First-principles data

Crystal & System & Theory & Remark & Result \\
\hline
N2H4* dissociation to 2 NH2* on the Mo(110) surface covered with 1.7 C6H6 per nm² & periodic surface cell of 1.75 square nanometres & harmonic transition-state theory on r²SCAN+rVV10//rev-vdW-DF2 & the same calculation in rev-vdW-DF2 missed its lab check on clean surfaces' barriers & log10(k1/s⁻¹), forward step, T = 200 °C 10.9; log10(k1/s⁻¹), forward step, T = 300 °C 11.3; log10(k1/s⁻¹), forward step, T = 400 °C 11.7; log10 of the backward rate constant in site⁻¹ s⁻¹ at 300 °C and unit coverages -16.0 \\
reaction HfHCp(NH)* → HfH(NH)* + (Cp)* on Hf/N-terminated HfN(100) & - & harmonic transition-state theory on RPBE//rev-vdW-DF2 & the saddle has no imaginary mode on a rigid slab; a much lower path may exist; DFT didn't follow the whole path & log10(k1/s⁻¹), forward step, T = 200 °C -7.1; log10(k1/s⁻¹), forward step, T = 300 °C -3.6; log10(k1/s⁻¹), forward step, T = 400 °C -1.1; log10 of the backward rate constant in site⁻¹ s⁻¹ at 300 °C and unit coverages 6.3 \\
the reaction SiH2I2* → SiHI2* + H* on Si-terminated NbSi2(10-12) precovered with 7.8 CH3O per nm² & 1.53 nm² cell & harmonic transition-state theory on RPBE//rev-vdW-DF2 & the surface itself rearranges; it may split as it lands; the barrier may be too high, as the path starts above the reactants' lowest state; the layer rearranges into a higher form than its reference, and a lower one may exist; the barrier may be too low, as DFT didn't follow the whole path; the reactant is unbound in this method, so this means little & log10(k1/s⁻¹), forward step, T = 200 °C -8.8; log10(k1/s⁻¹), forward step, T = 300 °C -5.0; log10(k1/s⁻¹), forward step, T = 400 °C -2.3 \\
Pt(CH3)2(CO)* → Pt(CH3)2* + CO* on Pt(111) & - & harmonic transition-state theory on optB88-vdW//rev-vdW-DF2 & the same calculation in rev-vdW-DF2 missed its lab check on barriers & log10(k1/s⁻¹), forward step, T = 200 °C 10.1; log10(k1/s⁻¹), forward step, T = 300 °C 10.5; log10(k1/s⁻¹), forward step, T = 400 °C 10.9; log10 of the backward rate constant in site⁻¹ s⁻¹ at 300 °C and unit coverages 7.9 \\
reaction Ru(cymene)(tmm)* → Ru(cyclo[C(C(CH3)2)CHCHC(CH3)CHCH])(tmm)* + H* on Ru(0001) precovered with 5.0 O per nm² & 1.59 nm² cell, cymene: p-cymene, tmm: trimethylenemethane & harmonic transition-state theory on RPBE//rev-vdW-DF2 & may be too fast, as any rise to the separated fragments isn't counted; the reactant is unbound in this method, so this means little & log10(k1/s⁻¹), forward step, T = 200 °C 6.1; log10(k1/s⁻¹), forward step, T = 300 °C 7.4; log10(k1/s⁻¹), forward step, T = 400 °C 8.3 \\
the reaction MoO2Br2* + SiH3* → MoO2Br* + SiH3Br* on Mo/Si-terminated tetragonal MoSi2(110) & - & harmonic transition-state theory on RPBE//rev-vdW-DF2 & close to its periodic image, so may depend on the cell's size & log10 of the forward rate constant in s⁻¹ at 200 °C, per site at unit coverages 7.0; log10 of the forward rate constant in s⁻¹ at 300 °C, per site at unit coverages 8.2; log10 of the forward rate constant in s⁻¹ at 400 °C, per site at unit coverages 9.0; log10 of the backward rate constant in site⁻¹ s⁻¹ at 300 °C and unit coverages 8.3 \\
the reaction Ir(CH2CHCH2)3* → Ir(CH2CHCH2)2* + CH2CHCH2* on Ir(111) precovered with 5.0 O per nm² & 1.61 nm² cell & harmonic transition-state theory on rev-vdW-DF2 & this method missed its lab check on clean surfaces' barriers; DFT didn't follow the whole path; may be too fast, as any rise to the separated fragments isn't counted & log10(k1/s⁻¹), forward step, T = 200 °C 9.9; log10(k1/s⁻¹), forward step, T = 300 °C 10.4; log10(k1/s⁻¹), forward step, T = 400 °C 10.8 \\
the reaction CCOH* → CCO* + H* on Al/Cu-terminated η2-CuAl(001) (axes b < c < a) & - & harmonic transition-state theory on optB88-vdW//rev-vdW-DF2 & the same calculation in rev-vdW-DF2 missed its lab check on barriers & log10(k1/s⁻¹), forward step, T = 200 °C 7.4; log10(k1/s⁻¹), forward step, T = 300 °C 8.4; log10(k1/s⁻¹), forward step, T = 400 °C 9.1; log10 of the backward rate constant in site⁻¹ s⁻¹ at 300 °C and unit coverages 0.0 \\
reaction Ni(EtCp)2* → Ni(cyclo[C(CHCH3)CHCHCHCH])(EtCp)* + H* on Ni/Si-terminated NiSi(111) precovered with 3.9 CH3 per nm² & periodic surface cell of 1.54 square nanometres & harmonic transition-state theory on optB88-vdW//rev-vdW-DF2 & the same calculation in rev-vdW-DF2 missed its lab check on clean surfaces' barriers; may be too fast, as any rise to the separated fragments isn't counted & log10(k1/s⁻¹), forward step, T = 200 °C 4.7; log10(k1/s⁻¹), forward step, T = 300 °C 6.2; log10(k1/s⁻¹), forward step, T = 400 °C 7.3 \\
CHCHO* → HCO* + CH* on Rh(100) & - & harmonic transition-state theory on optB88-vdW//rev-vdW-DF2 & the same calculation in rev-vdW-DF2 missed its lab check on barriers & log10(k1/s⁻¹), forward step, T = 200 °C 1.2; log10(k1/s⁻¹), forward step, T = 300 °C 3.4; log10(k1/s⁻¹), forward step, T = 400 °C 4.9; log10 of the backward rate constant in site⁻¹ s⁻¹ at 300 °C and unit coverages -2.6 \\
reaction SiH3CH3* → CH3* + SiH3* on Si-terminated Mo3Si(110) precovered with 3.7 N(CH3)2 per nm² & periodic surface cell of 1.35 square nanometres & harmonic transition-state theory on rev-vdW-DF2 & this method missed its lab check on clean surfaces' barriers; the layer rearranges into a higher form than its reference, and a lower one may exist; the search may have missed a lower arrangement of the layer & log10(k1/s⁻¹), forward step, T = 200 °C 0.0; log10(k1/s⁻¹), forward step, T = 300 °C 2.2; log10(k1/s⁻¹), forward step, T = 400 °C 3.7; log10 of the backward rate constant in site⁻¹ s⁻¹ at 300 °C and unit coverages 8.7; base-10 logarithm of the reaction probability per incident gas molecule at 300 °C, if not blocked by the layer -6.3 \\
cleavage of hydrogen from surface-bound CH3CH2CHC, with CH3CHCHC and H both staying adsorbed, on Ni2Al3(10-11) terminated by aluminum & - & harmonic transition-state theory on rev-vdW-DF2 & this method missed its lab check on barriers & log10(k1/s⁻¹), forward step, T = 200 °C 3.6; log10(k1/s⁻¹), forward step, T = 300 °C 5.3; log10(k1/s⁻¹), forward step, T = 400 °C 6.4; log10 of the backward rate constant in site⁻¹ s⁻¹ at 300 °C and unit coverages 3.7 \\